Within DFT-r2SCAN, Li2S (lithium sulphide) (space group P4/nmm) is found to have a net magnetic moment of 0.0 μB/atom.